Computed values

HSE06 on r2SCAN geometries run on InAlP2 (P-4m2) at a substitutional Be doping level of 1.4×10²¹/cm³ (12.5% of Al positions), ordered alloy supercell, periodic charge-neutral doping, pristine r2SCAN lattice constants, SOC not included (remark: this method missed its lab check) finished: optical effective mass of the undoped host at the same hole concentration in the rigid-band approximation = 0.667 m_0, unscreened plasma energy of the undoped host in the rigid-band approximation at the same hole concentration = 1.68 eV
r2SCAN run on BAs (F-43m) with 3.12% of the As atoms replaced by Si (1.1×10²¹ cm⁻³), neutral dopants on a regular lattice, r2SCAN cell of the dopant-free crystal, SOC off (remark: the same calculation in HSE06 missed its lab check) finished: optical effective mass of the undoped host at the same hole concentration in the rigid-band approximation = 0.347 m_0, unscreened plasma energy of the undoped host in the rigid-band approximation at the same hole concentration = 2.13 eV
LAK on r2SCAN geometries run on BAs (F-43m) with Te replacing 1.56% of the As atoms (5.7×10²⁰ cm⁻³), neutral dopants on a regular lattice, r2SCAN cell of the dopant-free crystal, SOC off (remark: the same calculation in HSE06 missed its lab check) finished: optical effective mass for the same electron doping modeled by a rigid Fermi-level shift in the undoped host = 0.335 m_0, ħω_p (unscreened, undoped host in the RBA, equal electron density) = 1.53 eV
LAK on r2SCAN geometries run on Si3Ge in the P-4m2 structure with 1.56% substitution of Ge by Bi (1.9×10²⁰ cm⁻³), ordered alloy supercell, periodic charge-neutral doping, pristine r2SCAN lattice constants, SOC not included (remark: the same calculation in HSE06 missed its lab check; the sampled k-points may miss some valleys) finished: electron effective mass from the plasma frequency (undoped host in jellium, same n) = 0.444 m_0, unscreened plasma frequency of the undoped host with the same number of electrons in a jellium background = 0.765 eV
TASK on r2SCAN geometries run on H-substituted anatase TiO2 (I41/amd) ([H] = 9.1×10²⁰ cm⁻³, 1.56% of O sites), neutral dopants on a regular lattice, r2SCAN cell of the dopant-free crystal, SOC off (remark: the same calculation in HSE06 missed its lab check) finished: optical effective mass for the same electron doping modeled by a rigid Fermi-level shift in the undoped host = 0.911 m_0, ħω_p (unscreened, undoped host in the RBA, equal electron density) = 1.18 eV
r2SCAN run on anatase TiO2 (I41/amd) with a 6.25% Sb fraction on the Ti sublattice (1.8×10²¹ cm⁻³), neutral dopants on a regular lattice, r2SCAN cell of the dopant-free crystal, SOC off (remark: the same calculation in HSE06 missed its lab check) finished: optical effective mass for the same electron doping modeled by a rigid Fermi-level shift in the undoped host = 1.11 m_0, ħω_p (unscreened, undoped host in the RBA, equal electron density) = 1.51 eV
TASK on r2SCAN geometries run on InAlP2 (P-4m2) with Si on 3.12% of the In sites (3.4×10²⁰ cm⁻³), ordered alloy, periodic array of neutral dopants, at the undoped r2SCAN lattice, no spin-orbit coupling (remark: the same calculation in HSE06 missed its lab check) finished: optical effective mass for the same electron doping modeled by a rigid Fermi-level shift in the undoped host = 0.504 m_0, ħω_p (unscreened, undoped host in the RBA, equal electron density) = 0.965 eV